Computed values

formula  symmetry  case  theory  remark  result
triclinic CuZn$_2$(PO$_4$)$_2$  P$\bar{1}$  calculated at 300 K  r²SCAN  -  phonon frequency below which 50% of the heat is carried 61 cm-1; phonon frequency below which 90% of the heat is carried 158 cm-1
monoclinic CoGeOS  P2$_1$/m  -  r2SCAN+rVV10 and HSE06  has imaginary modes  high-frequency relative permittivity 6.83; optical refractive index 2.61; birefringence 0.934; optical reflectivity at photon energies below E$_g$ 0.199; electronic polarisability 10.8 Å³ per formula unit; largest ω$_{LO}$ among the polar modes 637 cm-1